Calculated properties

1. monoclinic CaPbHfTiO₆ in Pm, under 12 GPa: r²SCAN (remark: doubtful: the cells may differ in a second way, such as a distortion that only some of them made, so their differences needn't come from the stated change) harmonic mean of the directional hole effective masses 0.842 m0